ωB97X-D3(BJ) run on gas-phase protolysis Ti(CH3)2Cp2 + HCl → Ti(CH3)Cp2Cl + CH4 finished: Ti-Cl bond length in the first product (bond formed by the reaction) = 2.32 angstrom, Ti–Cl Mayer bond order in the first product (new bond) = 1.06, q_Ti (Hirshfeld, product 1) = 0.32 e, H–C internuclear separation for the new bond in the second-listed product = 1.10 angstrom, MBO of the newly formed H–C bond in product 2 = 1.00